{"compound": "Cs2Zn2AsP", "space_group": "C2/m", "method": "rSCAN", "remark": "doubtful: it includes the strain energy of another functional's geometry", "ΔH_mix relative to CsZnP (P63/mmc) and CsZnAs (P63/mmc) [meV/atom]": 1.982}